hydroxylated monoclinic HfO2(001), with 7.6 bridging OH per nm², band of the O-H stretch of OH bonded to two Hf (one mode per cell) at the reacting site before the step O-H* + SiMe3(NMe2) → O-SiMe3* + HNMe2, 1.1 nm² cell | r²SCAN+rVV10 (remark: such values missed their lab check in r2SCAN+rVV10) | harmonic vibrational frequency: 3819 cm-1 | anharmonic wavenumber ν̃_anh (Morse approximation): 3633 cm-1 | harmonic wavenumber after deuteration (H → D): 2779 cm-1
ordered Hf0.5Zr0.5O2 (Pc), hafnium-site titanium, polar orthorhombic phase, Hf and Zr in alternate (001) planes, charge -2, spin 1, about C1 symmetry, nucleus: Hf with 7 O at 2.06 to 2.29 Å, 3.53 Å from the atom with the most spin | HSE06 (remark: hardly checked against measurements for such a metal; the isotropic part lacks core polarization) | principal component of A(¹⁷⁷Hf) with the smallest absolute value: 2.58 MHz | ¹⁷⁷Hf A-tensor eigenvalue of intermediate magnitude: 2.76 MHz | largest-magnitude principal value of the ¹⁷⁷Hf hyperfine tensor: 3.06 MHz
amorphous Si3N4 with surface densities of 4.3 NH2 and 4.3 NH per nm², reaction N-H* + HfCl4 → N-HfCl3* + HCl at a full inhibitor layer of 1,2,4-triazole (bound by triazole + NH2* → C2H2N3* + NH3; 3.4 per nm²), less one molecule per cell,, at a gas pressure of 10 Pa, in a 1.16 nm² simulation cell | transition-state theory on r²SCAN+rVV10 (remark: not checked against measurements; an unconfirmed saddle; its edge-sharing tetrahedra may be unusually reactive; one patch of a glass that a learned potential made; the slab has a lower form; with estimated vibrations) | log10 of the prefactor of the reaction from the adsorbed state in s⁻¹ at 250 °C: 13.1 | log10 of the first-order rate constant for reaction of the adsorbed species, in s⁻¹, at 250 °C: -9.9
amorphous InGaZnO4 cooled from the melt at 270 K/ps, In atom (bonded to 5 O; 3.66 Å from the defect) at an O vacancy holding two H (charge 0; as two H on metals; the missing O was bonded to 2 In and 2 Zn; nearest metals Zn at 1.8 Å, Zn at 2.0 Å, In at 2.2 Å, Ga at 3.4 Å and Ga at 3.5 Å) | LAK on r²SCAN geometries (remark: such values missed their lab check, which had only other elements; a learned potential made the glass; includes a lasting rearrangement of the glass) | indium-115 quadrupolar coupling C_Q: 187 MHz
Pca2₁ Hf0.5Zr0.5O2 with Y on 12.5% and W on 6.25% of the cation sites, fully relaxed, one Hf13Zr13Y4W2O64 special quasirandom structure (SQS), single-domain, x_1 along the long axis and x_3 along P, with P referenced to fluorite | HSE06 (remark: not checked against measurements) | piezoelectric stress constant e33: -1.61 C m⁻² | piezoelectric stress constant e31: -2.49 C m⁻² | piezoelectric stress constant e32: -1.62 C m⁻² | piezoelectric stress constant e15: -0.42 C m⁻² | piezoelectric stress constant e24: 0.41 C m⁻²
the (41-51) twin boundary in hcp Ru | r2SCAN | nearest-neighbour Ru–Ru spacing (minimum): 2.31 Å
amorphous SiO2 with 4.1 OH per 100 Å² of surface, reaction O-H* + HfCpCl3 → O-Hf(C5H5)Cl2* + HCl (HfCpCl3 = trichloro(cyclopentadienyl)hafnium) at a full inhibitor layer of acetic acid (bound by AcOH + OH* → C2H3O2* + H2O; 3.4 per nm²), at a gas pressure of 10 Pa, in a 1.45 nm² simulation cell | transition-state theory on ωB97M-V//r²SCAN+rVV10 (remark: not checked against measurements; an unconfirmed saddle; one patch of a glass that a learned potential made; the separated products may be too high; the slab has a lower form; with estimated vibrations) | log10 of the net turnover frequency in s⁻¹ at 150 °C, neglecting competing reactions: -7.7 | log10 of the net turnover frequency in s⁻¹ at 250 °C, neglecting competing reactions: -6.7 | log10 of the net turnover frequency in s⁻¹ at 350 °C, neglecting competing reactions: -6.0
decomposition of the HCl adsorbate to Cl and H adatoms on mixed Al/Ni-terminated NiAl(110) | optB88-vdW//rev-vdW-DF2 (remark: not checked against measurements) | reaction energy for separately adsorbed reactants and products: -1.07 eV
a single Ru adatom on W(110) under 1.5% of biaxial compression | transition-state theory on r²SCAN+rVV10 (remark: not checked against measurements) | hopping rate per path in the easiest direction at 25 °C: 0.0016 s⁻¹ | hopping rate per path in the easiest direction at 100 °C: 1.7 s⁻¹ | hopping rate per path in the easiest direction at 250 °C: 4800 s⁻¹ | hopping rate per path in the easiest direction at 400 °C: 400000 s⁻¹
amorphous In-Ga-Zn oxide (In:Ga:Zn = 1:1:4), O atom (bonded to 1 In, 1 Ga and 1 Zn at 1.83 to 2.18 Å), defect-free, quenched sample 2 | r²SCAN with semicore states (remark: such values missed their lab check; a learned potential made the glass) | ¹⁷O C_Q: 5.17 MHz
*MoO2Cl2 → *MoOCl2 + *O over Mo(111) | RPBE//rev-vdW-DF2 (remark: this method puts whole depositions too far uphill) | reaction energy for separately adsorbed reactants and products: -0.22 eV
oxygen vacancy in amorphous In–Ga–O (In:Ga = 1:1), realization no. 8 of the 180-atom cell, electron chemical potential at the CBM, atomic reference ½O2 | HSE06 (remark: a learned potential made the glass; not checked against measurements) | E_form,min + E_mig (long-range), charge +2: 3.63 eV
cobalt disilicide (Fm-3m), unsupported 3.01-nm-thick nanosheet with (110) faces, made, 16-atomic-layer film with current flowing along [001] at 300 K | RPBE on rescaled r²SCAN geometries (remark: not checked against measurements) | conductance per unit width in the ballistic limit (Fermi energy shifted by -0.2 eV): 20.9 G₀/nm | conductance per unit width in the ballistic limit (Fermi energy shifted by -0.1 eV): 21.6 G₀/nm | conductance per unit width in the ballistic limit (Fermi energy shifted by +0.1 eV): 21.2 G₀/nm | conductance per unit width in the ballistic limit (Fermi energy shifted by +0.2 eV): 20.6 G₀/nm
GaAs(110) with one OH on each top Ga and one H on each top As, with adsorbed H2S, non-dissociative adsorption, θ = 0.74 nm⁻² | r²SCAN+rVV10 (remark: the surface is metastable, as it has a lower form; at best metastable, as a reacted form is lower in r2SCAN+rVV10) | slab deformation energy: 0.04 eV | adsorbate distortion energy: 0.01 eV | adsorbate-surface interaction energy relative to the deformed fragments: -0.48 eV | non-local dispersion part of the adsorption energy: -0.11 eV | zero-point vibrational energy difference upon adsorption: 0.05 eV | ω_max of the adsorbate (harmonic): 2700 cm-1
the transition state in the aqueous cleavage of the Si-Si bond of SiH3-SiH3 (a cluster model of silicon) by two HF, 3 further explicit waters, etchant at 1 mol/L, its parts already together, direct path with no adduct; at this point: Si-F forms, Si-Si breaks and 5 H transfers | ωB97M-V/SMD//B3LYP-D4 | Wiberg bond order between the central Si and the leaving Si: 0.31 | charge of the central Si in Knizia's intrinsic atomic orbital scheme: 0.94 e | charge of the departing Si atom in the intrinsic atomic orbital basis: -0.10 e | Wiberg bond index of the forming Si–F bond: 0.50
gas-phase elimination of an atomic chlorine anion from MoCl2Br2⁻ to leave MoClBr2 | ωB97M-V//ωB97X-D3(BJ) (remark: not checked against measurements) | ΔE of dissociation at 0 K: 2.76 eV